ZnCdSeTe(11-20) surface (#160), 4.3 Å thick | PET-OMat-S (machine-learned potential) | surface formation energy 0.2 J/m2
PbCoNb (#216) | DFT-PBEsol | lattice parameter a 5.977 Å | crystallographic density D_x 11.17 g/cm3 | mean nearest-neighbour distance 2.588 Å | average distance between Pb and its 4 nearest neighbours 2.588 Å
rock-salt YBi (Fm-3m), (110) surface, 13.2 Å film | DFT-PBEsol | surface formation energy 1.0 J/m2
In3GaSc2N6 (Cm) | PET-OMAD-S (machine-learned potential) | ΔH_f -0.7 eV atom⁻¹
γ-Y2Si2O7 (P21/c), (010) surface, 10.8 Å film | HSE06@PBE | calculated smallest valence-to-conduction band gap at the same k-point 5.840 eV
dhcp Pd(0001) surface, 11.3 Å thick | DFT-PBE | WF 5.2 eV; vs expt.: Pd (Fm-3m): work function 4.98 eV
HgZnSeTe (P3m1), (11-20) surface, 6.5 Å film | DFT-PBEsol | surface formation energy 0.2 J/m2
TiW2ZrSi4 (#25), Bi_Si (next to 6 Si, 1 Ti, 3 W and 2 Zr), substituted fraction x = 1/16 | DFT-PBE (remark: doubtful: it includes the strain energy of another functional's geometry) | ΔE_sub 2.2 eV
hcp Rh (#194) | DFT (LDA) | calculated bandgap 0.0 eV; vs expt.: Rh (phase not stated): band gap 0 eV (a metal, no gap)
BiScSb2Se6, Mn_Sc in a sheet, substituted fraction x = 1/4 | DFT-r2SCAN | lattice parameter a 3.985 Å | unit-cell parameter b 7.120 Å | thickness d from the bottommost to the topmost atom 6.828 Å | average of the 6 shortest interatomic distances from the doping site 2.676 Å | ΔA_atom/A_atom -0.501 %
SnNbS4 (P3m1), In substituting for Nb, 1 in 4 | DFT (LDA) (remark: doubtful: it includes the strain energy of another functional's geometry) | ΔE_sub 2.3 eV
TiVC2 (P4/mmm), (110) surface, 6.3 Å film | DFT-r2SCAN | surface formation energy 1.4 J/m2
corundum-type Ga2O3 | PW91 | calculated bandgap 2.8 eV; vs expt.: band gap 5.1 eV (α, corundum)
BiCu4Sb3S8 (#6) | DFT-r2SCAN | V/N 21 Å³/atom
Sn3Si (#1) | DFT-PBEsol | crystallographic density D_x 5.873 g/cm3 | mean nearest-neighbour distance 2.615 Å | lattice parameter a 6.376 Å | unit-cell parameter b 6.531 Å | lattice parameter c 6.661 Å | average distance between Si and its 4 nearest neighbours 2.618 Å
BiSbTe3 (#160), freestanding sheet, N = 2 layers | PBE+D3(BJ) (remark: doubtful) | ionization energy 4.8 eV
AlInScN3(11-20) surface (#156), 7.8 Å thick | revPBE | ionization energy 3.7 eV
Si3CSn2(010) surface (#44), 5.9 Å thick | rSCAN (remark: doubtful: it includes the strain energy of another functional's geometry) | surface formation energy 1.0 J/m2
AlBN2(010) surface (#26), 20.1 Å thick | DFT-HSE06 | calculated smallest valence-to-conduction band gap at the same k-point 3.365 eV
Al5Zn2(100) surface (#12), 9.4 Å thick | DFT-PBE | mean nearest-neighbour distance 2.735 Å | geometric slab thickness excluding atomic radii 8.566 Å | smallest interatomic separation 2.688 Å
AlGaIn3Y3N8 (#21) | SevenNet-l3i5+D3(BJ) (machine-learned potential) | ΔH_f -0.8 eV atom⁻¹
Ta4HfC5 (#12) | DFT-PBEsol | electronic density of states near the Fermi level (within about 0.2 eV) 0.269 states/eV per atom
BaSrZr2O6 (Fm-3m) | DFT-PBE | bulk modulus K 151 GPa
RuMo(11-20) surface (#187), 8.3 Å thick | DFT-PBE | electronic density of states near the Fermi level (within about 0.2 eV) 1.016 states/eV per atom